| Formula | Space group | Functional | Result |
|---|---|---|---|
| Ga2Sr2Ba3 | No. 12 | r²SCAN | 46 component of the elastic stiffness tensor in Voigt notation -0.1 GPa |
| Cs2LaBiS4 | P2/m | r2SCAN+rVV10 | enthalpy of formation -1.56 eV per atom |